Calculated properties

Crystal	System	Method	Remark	Result
gaseous MeNHNH2	name: methylhydrazine	binary-encounter-Bethe (BEB) theory on G0W0 levels//ωB97X-D3(BJ)	not checked against measurements	Maxwellian EII rate coefficient at kT_e = 2 eV 2.2e-16 m³/s; Maxwellian EII rate coefficient at kT_e = 3 eV 1.7e-15 m³/s; Maxwellian EII rate coefficient at kT_e = 5 eV 1.1e-14 m³/s; Maxwellian EII rate coefficient at kT_e = 10 eV 5.6e-14 m³/s
gaseous WCp2H	name: bis(cyclopentadienyl)hydridotungsten	binary-encounter-Bethe (BEB) theory on G0W0 levels//ωB97X-D3(BJ)	not checked against measurements	Maxwellian EII rate coefficient at kT_e = 2 eV 3.3e-15 m³/s; Maxwellian EII rate coefficient at kT_e = 3 eV 1.6e-14 m³/s; Maxwellian EII rate coefficient at kT_e = 5 eV 6.9e-14 m³/s; Maxwellian EII rate coefficient at kT_e = 10 eV 2.8e-13 m³/s
gaseous Zr(SiH3)4	name: tetrakis(silyl)zirconium	binary-encounter-Bethe (BEB) theory on G0W0 levels//ωB97X-D3(BJ)	not checked against measurements	Maxwellian EII rate coefficient at kT_e = 2 eV 1.1e-15 m³/s; Maxwellian EII rate coefficient at kT_e = 3 eV 8.3e-15 m³/s; Maxwellian EII rate coefficient at kT_e = 5 eV 4.8e-14 m³/s; Maxwellian EII rate coefficient at kT_e = 10 eV 2.2e-13 m³/s
gaseous CoCl	name: cobalt monochloride	binary-encounter-Bethe (BEB) theory on G0W0 levels//ωB97X-D3(BJ)	not checked against measurements	Maxwellian EII rate coefficient at kT_e = 2 eV 3.1e-16 m³/s; Maxwellian EII rate coefficient at kT_e = 3 eV 2.2e-15 m³/s; Maxwellian EII rate coefficient at kT_e = 5 eV 1.2e-14 m³/s; Maxwellian EII rate coefficient at kT_e = 10 eV 5.5e-14 m³/s
gaseous NbH4	name: niobium tetrahydride	binary-encounter-Bethe (BEB) theory on G0W0 levels//ωB97X-D3(BJ)	not checked against measurements	Maxwellian EII rate coefficient at kT_e = 2 eV 3.3e-16 m³/s; Maxwellian EII rate coefficient at kT_e = 3 eV 2.5e-15 m³/s; Maxwellian EII rate coefficient at kT_e = 5 eV 1.5e-14 m³/s; Maxwellian EII rate coefficient at kT_e = 10 eV 6.6e-14 m³/s
gaseous YCl2(NCO)	name: dichloro(isocyanato)yttrium	binary-encounter-Bethe (BEB) theory on G0W0 levels//ωB97X-D3(BJ)	not checked against measurements	Maxwellian EII rate coefficient at kT_e = 2 eV 2.9e-16 m³/s; Maxwellian EII rate coefficient at kT_e = 3 eV 2.8e-15 m³/s; Maxwellian EII rate coefficient at kT_e = 5 eV 2e-14 m³/s; Maxwellian EII rate coefficient at kT_e = 10 eV 1.1e-13 m³/s
gaseous AsO2Cl	name: chlorodioxoarsenic	binary-encounter-Bethe (BEB) theory on G0W0 levels//ωB97X-D3(BJ)	not checked against measurements	Maxwellian EII rate coefficient at kT_e = 2 eV 8.5e-17 m³/s; Maxwellian EII rate coefficient at kT_e = 3 eV 1e-15 m³/s; Maxwellian EII rate coefficient at kT_e = 5 eV 8.6e-15 m³/s; Maxwellian EII rate coefficient at kT_e = 10 eV 5.3e-14 m³/s
gaseous NiF(OH)	name: fluoro(hydroxo)nickel	binary-encounter-Bethe (BEB) theory on Hartree-Fock orbitals with an ωB97M-V threshold	not checked against measurements	Maxwellian EII rate coefficient at kT_e = 2 eV 3.5e-17 m³/s; Maxwellian EII rate coefficient at kT_e = 3 eV 4.3e-16 m³/s; Maxwellian EII rate coefficient at kT_e = 5 eV 3.8e-15 m³/s
gaseous Zr(SiH3)(NMe2)3	name: tris(dimethylamido)(silyl)zirconium	binary-encounter-Bethe (BEB) theory on Hartree-Fock orbitals with an ωB97M-V threshold	not checked against measurements	Maxwellian EII rate coefficient at kT_e = 2 eV 1.2e-15 m³/s; Maxwellian EII rate coefficient at kT_e = 3 eV 8.1e-15 m³/s; Maxwellian EII rate coefficient at kT_e = 5 eV 4.7e-14 m³/s; Maxwellian EII rate coefficient at kT_e = 10 eV 2.3e-13 m³/s
gaseous AlBrI2	name: bromodiiodoaluminium	binary-encounter-Bethe (BEB) theory on G0W0 levels//ωB97X-D3(BJ)	not checked against measurements	Maxwellian EII rate coefficient at kT_e = 2 eV 7.3e-16 m³/s; Maxwellian EII rate coefficient at kT_e = 3 eV 5.8e-15 m³/s; Maxwellian EII rate coefficient at kT_e = 5 eV 3.5e-14 m³/s; Maxwellian EII rate coefficient at kT_e = 10 eV 1.6e-13 m³/s
gaseous V(SiH3)Cl3	name: trichloro(silyl)vanadium	binary-encounter-Bethe (BEB) theory on G0W0 levels//ωB97X-D3(BJ)	not checked against measurements	Maxwellian EII rate coefficient at kT_e = 2 eV 3.6e-16 m³/s; Maxwellian EII rate coefficient at kT_e = 3 eV 3.4e-15 m³/s; Maxwellian EII rate coefficient at kT_e = 5 eV 2.4e-14 m³/s; Maxwellian EII rate coefficient at kT_e = 10 eV 1.3e-13 m³/s
gaseous Si(OMe)3(Me-amd)	name: (N,N'-dimethylacetamidinato)trimethoxysilane	binary-encounter-Bethe (BEB) theory on Hartree-Fock orbitals with an ωB97M-V threshold	not checked against measurements	Maxwellian EII rate coefficient at kT_e = 2 eV 5.9e-16 m³/s; Maxwellian EII rate coefficient at kT_e = 3 eV 4.5e-15 m³/s; Maxwellian EII rate coefficient at kT_e = 5 eV 3e-14 m³/s; Maxwellian EII rate coefficient at kT_e = 10 eV 1.7e-13 m³/s
gaseous Pt(C2H4)(CO)3	name: tricarbonyl(ethylene)platinum	binary-encounter-Bethe (BEB) theory on G0W0 levels//ωB97X-D3(BJ)	not checked against measurements	Maxwellian EII rate coefficient at kT_e = 2 eV 7.8e-16 m³/s; Maxwellian EII rate coefficient at kT_e = 3 eV 5.2e-15 m³/s; Maxwellian EII rate coefficient at kT_e = 5 eV 2.9e-14 m³/s; Maxwellian EII rate coefficient at kT_e = 10 eV 1.5e-13 m³/s
gaseous Al(iBu)Cl2	name: dichloro(isobutyl)aluminium	binary-encounter-Bethe (BEB) theory on G0W0 levels//ωB97X-D3(BJ)	not checked against measurements	Maxwellian EII rate coefficient at kT_e = 2 eV 3.5e-16 m³/s; Maxwellian EII rate coefficient at kT_e = 3 eV 3.5e-15 m³/s; Maxwellian EII rate coefficient at kT_e = 5 eV 2.6e-14 m³/s; Maxwellian EII rate coefficient at kT_e = 10 eV 1.4e-13 m³/s
gaseous Pt(OH)(Me-amd)	name: (N,N'-dimethylacetamidinato)(hydroxo)platinum	binary-encounter-Bethe (BEB) theory on Hartree-Fock orbitals with an ωB97M-V threshold	not checked against measurements	Maxwellian EII rate coefficient at kT_e = 2 eV 7.1e-16 m³/s; Maxwellian EII rate coefficient at kT_e = 3 eV 4.8e-15 m³/s; Maxwellian EII rate coefficient at kT_e = 5 eV 2.8e-14 m³/s; Maxwellian EII rate coefficient at kT_e = 10 eV 1.4e-13 m³/s
gaseous VCl3(SH)	name: trichloro(sulfanyl)vanadium	binary-encounter-Bethe (BEB) theory on G0W0 levels//ωB97X-D3(BJ)	not checked against measurements	Maxwellian EII rate coefficient at kT_e = 2 eV 3.5e-16 m³/s; Maxwellian EII rate coefficient at kT_e = 3 eV 3.3e-15 m³/s; Maxwellian EII rate coefficient at kT_e = 5 eV 2.3e-14 m³/s; Maxwellian EII rate coefficient at kT_e = 10 eV 1.2e-13 m³/s